{"compound": "Pnnm Zr2Se(100) on I41/a SrZnF4(112)", "method": "r²SCAN+rVV10", "shortest distance across the interface [Å]": 2.14, "interface dipole barrier [eV]": 0.82}
{"compound": "Ta2Si on diamond(001)", "method": "r²SCAN with HSE06 band edges", "remark": "this method failed its lab check", "n-type SBH [eV]": 3.95, "p-type SBH [eV]": 1.35}
{"compound": "fluorite CaF2(110) with an orthorhombic Ir2Si(001) overlayer", "method": "r²SCAN+rVV10", "remark": "this method failed a lab check: work of separation", "work of separation W_sep [J/m²]": 0.95}
{"compound": "NiAl(110)/Sc-ended ScB2(11−21) stack", "method": "r²SCAN+rVV10", "work of separation W_sep [J/m²]": 2.14, "work of adhesion (capped at twice the metal surface energy) [J/m²]": 2.14, "wetting angle [degrees]": 86, "metal–substrate distance [Å]": 1.70}
{"compound": "Rh(111)/quartz-structured SiO2(0001) stack", "method": "r²SCAN+rVV10", "remark": "this method failed a lab check: a work of adhesion's change between two substrates", "work of separation W_sep [J/m²]": 0.38, "work of adhesion (capped at twice the metal surface energy) [J/m²]": 0.38, "wetting angle [degrees]": 149}
{"compound": "cubic CaO(100) with a fcc Rh(100) overlayer", "method": "r²SCAN+rVV10", "remark": "this method failed a lab check: work of separation", "work of separation W_sep [J/m²]": 1.16}
{"compound": "Pbcn V2C(010) on I-42d CuGaSe2(101)", "method": "r²SCAN+rVV10 with HSE06 band edges", "remark": "this method failed a lab check: a barrier's change between two metals on one substrate", "n-type SBH [eV]": 0.37, "p-type SBH [eV]": 0.99}
{"compound": "In0.6875Al0.3125As0.875Sb0.125/Ga0.8125In0.1875Sb interface on a (001) AlAs0.125Sb0.875 substrate", "method": "HSE06 + SOC", "Ec(In0.1875Ga0.8125Sb) - Ec(In0.6875Al0.3125As0.875Sb0.125) [eV]": 0.439, "Ev(In0.6875Al0.3125As0.875Sb0.125) - Ev(In0.1875Ga0.8125Sb) [eV]": -0.609, "theoretical bandgap of In0.6875Al0.3125As0.875Sb0.125 [eV]": 0.600, "theoretical bandgap of Ga0.8125In0.1875Sb [eV]": 0.430}
{"compound": "hexagonal MgB2(10-11) with a delafossite PtCoO2(01-12) overlayer", "method": "r²SCAN+rVV10", "work of separation W_sep [J/m²]": 2.40, "shortest distance across the interface [Å]": 1.46, "contact potential difference (CPD) [eV]": 1.40}
{"compound": "crystalline MoTiN2/a-HfO2 gate stack, with 4.5 interfacial O atoms per nm²", "method": "DFT-r2SCAN", "remark": "a learned potential made the glass", "electrode work function (WF) after interface cleavage [eV]": 6.145}
{"compound": "Ir3Hf/a-HfSiO4 gate stack", "method": "r²SCAN with HSE06 band edges", "remark": "a learned potential made the glass; doubtful", "p-type SBH [eV]": 4.372}
{"compound": "Fm-3m ScSb(100) on Pnma SrCaGe(001)", "method": "r²SCAN+rVV10 with HSE06 band edges", "remark": "this method failed a lab check: a barrier's change between two metals on one substrate", "n-type SBH [eV]": 0.45, "p-type SBH [eV]": 0.40}